First-principles data

Compound; Symmetry; System; Theory; Result; lab value
trigonal Ti6CN5; P-3m1, No. 164; -; r2SCAN; "e-ph resistivity at 300 K (I ∥ ab) 19.05 μΩ·cm; phonon resistivity ρph parallel to c at T = 300 K 23.91 μΩ·cm; e-ph coupling constant 0.661; electron MFP at 300 K 4.264 nm"; -
γ-TiAl; -; ε_[001] = -3%, uniaxial; HISS; calculated E_gap 0.0 eV; unstrained TiAl (phase not stated): band gap = 0 eV (metallic, no gap)
rhombohedral La2ZnPtO6; R-3, No. 148; -; PBEsol; calculated lowest direct band-gap energy E_dir 1.818 eV; -
rhombohedral In3GaSbAs3; R3m, No. 160; -; r2SCAN; V/N 29 Å3/atom; -
Mg2SiO4; P-3m1; -; r2SCAN; "lowest zone-centre optic mode frequency (negative when imaginary) 155.4 cm⁻¹; average lattice thermal conductivity at 300 K 9.450 W m-1 K-1; lattice contribution to the thermal conductivity normal to the c axis at 300 K 6.533 W m-1 K-1; c-axis lattice thermal conductivity at 300 K 15.28 W m-1 K-1; direction-averaged lattice contribution to the thermal conductivity at 300 K with every element isotopically pure 9.640 W m-1 K-1"; Mg2SiO4 (forsterite, Pnma): thermal conductivity = 5.12 W/(m K) (average over directions), thermal conductivity = 5.13 W/(m K) (295 K), thermal conductivity = 3.3 W/(m K) (ceramic)
La4SnSe3; I4/mmm; -; r2SCAN+D3(BJ); E_f -2.0 eV/atom; -
orthorhombic Zn3Se2Te; Imm2, No. 44; biaxially strained by +3% in the (001) plane; PBEsol; calculated lowest direct band-gap energy E_dir 0.944 eV; -
orthorhombic AlZr3; Pmm2, No. 25; lattice fixed to that of MgZr3; r2SCAN+SOC; "density of electronic states g(E) within roughly 0.2 eV on either side of the Fermi level 0.987 states/eV per atom; mean magnitude of the group velocity on the Fermi surface 2.441 10⁵ m/s"; -